{"compound": "ordered LiVSe₀.₅S₁.₅", "space_group": "Pmc2₁", "method": "r²SCAN+rVV10 with independent particles and HSE06's gap", "spread in the absorption edge across light polarizations [eV]": 0.05, "high-frequency dielectric constant ε∞ in the independent-particle approximation": 11.51, "linear absorption coefficient at a wavelength of 589 nm [per μm]": 20.74}
{"compound": "Li₆Zn₂In₄Ga₈Se₁₂S₅", "space_group": "P3m1", "method": "r²SCAN with independent particles and HSE06's gap", "spread in the absorption edge across light polarizations [eV]": 1.20, "high-frequency dielectric constant ε∞ in the independent-particle approximation": 6.61, "maximum theoretical power conversion efficiency (PCE) of a solar absorber layer 500 nm thick [%]": 23.5, "linear absorption coefficient at a wavelength of 589 nm [per μm]": 1.37}
{"compound": "RbAu", "space_group": "Fm3̄m", "method": "r²SCAN with independent particles and HSE06's gap", "spread in the absorption edge across light polarizations [eV]": 0.00, "high-frequency dielectric constant ε∞ in the independent-particle approximation": 4.47, "maximum theoretical power conversion efficiency (PCE) of a solar absorber layer 500 nm thick [%]": 9.8, "linear absorption coefficient at a wavelength of 589 nm [per μm]": 0.00}
{"compound": "Zn₃Ge₂Te₅", "space_group": "R3m", "method": "r²SCAN with independent particles and HSE06's gap", "spread in the absorption edge across light polarizations [eV]": 0.09, "high-frequency dielectric constant ε∞ in the independent-particle approximation": 14.00, "maximum theoretical power conversion efficiency (PCE) of a solar absorber layer 30 nm thick [%]": 22.6, "linear absorption coefficient at a wavelength of 589 nm [per μm]": 27.03}
{"compound": "SnWO₄", "space_group": "P2/c", "method": "r²SCAN+U with independent particles and r²SCAN+U's gap", "spread in the absorption edge across light polarizations [eV]": 0.28, "high-frequency dielectric constant ε∞ in the independent-particle approximation": 5.24, "linear absorption coefficient at a wavelength of 589 nm [per μm]": 0.00, "maximum theoretical power conversion efficiency (PCE) of a solar absorber layer 30 nm thick [%]": 3.1}
{"compound": "RbSc₂TaO₆", "space_group": "R3̄", "system": "gap: HSE06, wavelength: 589, thickness: 500", "method": "r²SCAN with independent particles and HSE06's gap", "spread in the absorption edge across light polarizations [eV]": 0.02, "linear absorption coefficient at a wavelength of 589 nm [per μm]": 0.00, "maximum theoretical power conversion efficiency (PCE) of a solar absorber layer 500 nm thick [%]": 0.0, "high-frequency dielectric constant ε∞ in the independent-particle approximation": 3.14, "Abbe number Vd": 38.9}
{"compound": "FeGaRh₂O₆", "space_group": "Pc", "method": "r²SCAN+U with independent particles and r²SCAN+U's gap", "spread in the absorption edge across light polarizations [eV]": 0.03, "high-frequency dielectric constant ε∞ in the independent-particle approximation": 9.18, "linear absorption coefficient at a wavelength of 589 nm [per μm]": 18.93, "maximum theoretical power conversion efficiency (PCE) of a solar absorber layer 50 nm thick [%]": 19.2}
{"compound": "KUS₃", "space_group": "P6₃/mmc", "method": "r²SCAN with independent particles and HSE06's gap", "spread in the absorption edge across light polarizations [eV]": 0.07, "high-frequency dielectric constant ε∞ in the independent-particle approximation": 6.05, "maximum theoretical power conversion efficiency (PCE) of a solar absorber layer 30 nm thick [%]": 11.0, "linear absorption coefficient at a wavelength of 589 nm [per μm]": 4.30}
{"compound": "AlSb", "system": "gap: HSE06, wavelength: 775, thickness: 500", "method": "r²SCAN with independent particles and HSE06's gap", "spread in the absorption edge across light polarizations [eV]": 0.00, "linear absorption coefficient at a wavelength of 775 nm [per μm]": 0.00, "maximum theoretical power conversion efficiency (PCE) of a solar absorber layer 500 nm thick [%]": 5.1, "high-frequency dielectric constant ε∞ in the independent-particle approximation": 9.76, "observed": "electronic permittivity 10.2 (optical dielectric constant)"}
{"compound": "spinel Lu₂CdS₄", "system": "gap: HSE06, wavelength: 400, thickness: 500", "method": "r²SCAN+rVV10 with independent particles and HSE06's gap", "spread in the absorption edge across light polarizations [eV]": 0.00, "linear absorption coefficient at a wavelength of 400 nm [per μm]": 0.90, "maximum theoretical power conversion efficiency (PCE) of a solar absorber layer 500 nm thick [%]": 11.8, "high-frequency dielectric constant ε∞ in the independent-particle approximation": 5.61}
{"compound": "K3LiCuSiAs3", "space_group": "P-6", "method": "r²SCAN with independent particles and HSE06's gap", "spread in the absorption edge across light polarizations [eV]": 0.90, "high-frequency dielectric constant ε∞ in the independent-particle approximation": 7.52, "maximum theoretical power conversion efficiency (PCE) of a solar absorber layer 500 nm thick [%]": 11.8, "linear absorption coefficient at a wavelength of 589 nm [per μm]": 17.66}
{"compound": "Cu4Ge2HI4Cl", "space_group": "P-3m1", "method": "r²SCAN with independent particles and HSE06's gap", "spread in the absorption edge across light polarizations [eV]": 1.59, "high-frequency dielectric constant ε∞ in the independent-particle approximation": 6.19, "maximum theoretical power conversion efficiency (PCE) of a solar absorber layer 500 nm thick [%]": 32.0, "linear absorption coefficient at a wavelength of 589 nm [per μm]": 3.78}
{"compound": "LiGaSb₄", "space_group": "F222", "method": "r²SCAN+rVV10 with independent particles and G0W0's gap", "spread in the absorption edge across light polarizations [eV]": 0.17, "high-frequency dielectric constant ε∞ in the independent-particle approximation": 18.96, "maximum theoretical power conversion efficiency (PCE) of a solar absorber layer 30 nm thick [%]": 14.1, "linear absorption coefficient at a wavelength of 589 nm [per μm]": 55.42}
{"compound": "GaGe₂AsH₂Cl₂", "space_group": "P3m1", "method": "r²SCAN with independent particles and HSE06's gap", "spread in the absorption edge across light polarizations [eV]": 2.89, "high-frequency dielectric constant ε∞ in the independent-particle approximation": 5.98, "maximum theoretical power conversion efficiency (PCE) of a solar absorber layer 500 nm thick [%]": 30.0, "linear absorption coefficient at a wavelength of 589 nm [per μm]": 6.50}
{"compound": "MgTi2O4", "space_group": "P41", "system": "gap: own, wavelength: 589, thickness: 30", "method": "r²SCAN+U with independent particles and r²SCAN+U's gap", "spread in the absorption edge across light polarizations [eV]": 0.06, "linear absorption coefficient at a wavelength of 589 nm [per μm]": 22.16, "maximum theoretical power conversion efficiency (PCE) of a solar absorber layer 30 nm thick [%]": 12.8, "high-frequency dielectric constant ε∞ in the independent-particle approximation": 5.29}
{"compound": "SmCuO₃", "space_group": "Pnma", "method": "r²SCAN+U with independent particles and r²SCAN+U's gap", "spread in the absorption edge across light polarizations [eV]": 0.13, "high-frequency dielectric constant ε∞ in the independent-particle approximation": 9.71, "linear absorption coefficient at a wavelength of 589 nm [per μm]": 26.50}
{"compound": "ordered CsSn₂.₅Si₁.₅B₈N₈F₁₂", "space_group": "P1", "system": "gap: HSE06, wavelength: 589, thickness: 500", "method": "r²SCAN with independent particles and HSE06's gap", "spread in the absorption edge across light polarizations [eV]": 0.30, "linear absorption coefficient at a wavelength of 589 nm [per μm]": 0.00, "maximum theoretical power conversion efficiency (PCE) of a solar absorber layer 500 nm thick [%]": 0.0, "high-frequency dielectric constant ε∞ in the independent-particle approximation": 2.56, "Abbe number Vd": 34.4}
{"compound": "Ge8Te7Se", "space_group": "R3m", "method": "r²SCAN+D4 with independent particles and HSE06's gap", "spread in the absorption edge across light polarizations [eV]": 0.22, "maximum theoretical power conversion efficiency (PCE) of a solar absorber layer 500 nm thick [%]": 16.9, "high-frequency dielectric constant ε∞ in the independent-particle approximation": 27.64, "linear absorption coefficient at a wavelength of 589 nm [per μm]": 82.18}
{"compound": "BOF", "space_group": "Pca2₁", "system": "gap: G0W0, wavelength: 308, thickness: 500", "method": "r²SCAN with independent particles and G0W0's gap", "spread in the absorption edge across light polarizations [eV]": 0.39, "linear absorption coefficient at a wavelength of 308 nm [per μm]": 0.00, "maximum theoretical power conversion efficiency (PCE) of a solar absorber layer 500 nm thick [%]": 0.0, "high-frequency dielectric constant ε∞ in the independent-particle approximation": 2.05, "Abbe number Vd": 175.4}
{"compound": "La3AlCrS7", "space_group": "P63", "method": "r²SCAN with independent particles and HSE06's gap", "spread in the absorption edge across light polarizations [eV]": 0.02, "high-frequency dielectric constant ε∞ in the independent-particle approximation": 6.69, "maximum theoretical power conversion efficiency (PCE) of a solar absorber layer 30 nm thick [%]": 9.8, "linear absorption coefficient at a wavelength of 589 nm [per μm]": 0.00}
{"compound": "Cr₂O₄F", "space_group": "C2/c", "system": "gap: HSE06, wavelength: 193, thickness: 500", "method": "r²SCAN with independent particles and HSE06's gap", "spread in the absorption edge across light polarizations [eV]": 0.22, "linear absorption coefficient at a wavelength of 193 nm [per μm]": 77.13, "maximum theoretical power conversion efficiency (PCE) of a solar absorber layer 500 nm thick [%]": 3.7, "high-frequency dielectric constant ε∞ in the independent-particle approximation": 5.00, "Abbe number Vd": 9.4}
{"compound": "GaAl₅Te₉", "space_group": "Cm", "system": "gap: HSE06, wavelength: 589, thickness: 500", "method": "r²SCAN with independent particles and HSE06's gap", "spread in the absorption edge across light polarizations [eV]": 1.05, "linear absorption coefficient at a wavelength of 589 nm [per μm]": 0.68, "maximum theoretical power conversion efficiency (PCE) of a solar absorber layer 500 nm thick [%]": 17.0, "high-frequency dielectric constant ε∞ in the independent-particle approximation": 7.24}
{"compound": "La2FeRhO6", "space_group": "P21/c", "method": "r²SCAN+U with independent particles and r²SCAN+U's gap", "spread in the absorption edge across light polarizations [eV]": 0.06, "high-frequency dielectric constant ε∞ in the independent-particle approximation": 6.92, "linear absorption coefficient at a wavelength of 589 nm [per μm]": 17.02, "maximum theoretical power conversion efficiency (PCE) of a solar absorber layer 50 nm thick [%]": 16.9}
{"compound": "KIn₃Se₃", "space_group": "Pnnm", "method": "r²SCAN with independent particles and HSE06's gap", "spread in the absorption edge across light polarizations [eV]": 0.49, "high-frequency dielectric constant ε∞ in the independent-particle approximation": 8.55, "maximum theoretical power conversion efficiency (PCE) of a solar absorber layer 500 nm thick [%]": 29.9, "linear absorption coefficient at a wavelength of 589 nm [per μm]": 11.19}